Simulation summary

Within PBEsol + Landauer transport, Cl at the Σ9 (221)[1-10] symmetric tilt boundary in face-centred cubic Cu (substituting for Cu, 2.61 solute atoms per nm²) (remark: the same calculation in r2SCAN missed its lab check on pure metals' clean boundaries) is found to have a change in specific resistance relative to the clean grain boundary of 0.354 fΩ m², an ASR (area-specific resistance) of 0.599 fΩ m², an electron reflection coefficient R (mean) of 40.6 % and a Landauer G/A of 0.6775 ×10¹⁵ S/m².

Within LAK + Landauer transport, bcc Mo with interstitial O at its asymmetric 48.9° Σ51 grain boundary (1 -4 0)/(-10 -2 7) (site ranked 49 of 121 from the most stable by a learned potential, 0.81 solute atoms per nm²) (remark: the same calculation in r2SCAN missed its lab check on pure metals' clean boundaries) is found to have a change in specific resistance relative to the clean grain boundary of -0.010 fΩ m², an ASR (area-specific resistance) of 1.06 fΩ m², a R̄ (incident from (1 -4 0) grain) of 56.3 %, a R̄ (incident from (-10 -2 7) grain) of 54.2 % and a Landauer G/A of 0.5230 ×10¹⁵ S/m².